Simulation summary

* K3CoO3 (P63/m): r²SCAN+U average partial charge on potassium by Bader partitioning 0.82 e, average partial charge on cobalt by Bader partitioning 1.28 e, average partial charge on oxygen by Bader partitioning -1.25 e
* tripotassium hexafluorocobaltate (K$_{3}$CoF$_{6}$) (C2/m): r²SCAN+U average partial charge on potassium by Bader partitioning 0.90 e, average partial charge on cobalt by Bader partitioning 1.99 e, average partial charge on fluorine by Bader partitioning -0.78 e
* CrB-type NiPr: r2SCAN average partial charge on praseodymium by Bader partitioning 1.18 e, average partial charge on nickel by Bader partitioning -1.18 e
* MoNb$_{8}$V$_{2}$ (C2/m): r2SCAN average partial charge on niobium by Bader partitioning 0.03 e, average partial charge on vanadium by Bader partitioning 0.23 e, average partial charge on molybdenum by Bader partitioning -0.73 e
* Cl$_{2}$F$_{6}$O$_{2}$Sb (P-1): r²SCAN+rVV10 average partial charge on antimony by Bader partitioning 3.40 e, average partial charge on chlorine by Bader partitioning 0.28 e, average partial charge on oxygen by Bader partitioning 0.16 e, average partial charge on fluorine by Bader partitioning -0.71 e
* La$_{2}$NiSn$_{3}$ (Pmm2): r2SCAN average partial charge on lanthanum by Bader partitioning 1.47 e, average partial charge on nickel by Bader partitioning -0.70 e, average partial charge on tin by Bader partitioning -0.75 e
* Hf3TiZn4 (P4/mmm): r2SCAN average partial charge on hafnium by Bader partitioning 1.06 e, average partial charge on titanium by Bader partitioning 1.08 e, average partial charge on zinc by Bader partitioning -1.06 e
* Mn6Si5 (Ibam): r2SCAN average partial charge on manganese by Bader partitioning 0.36 e, average partial charge on silicon by Bader partitioning -0.43 e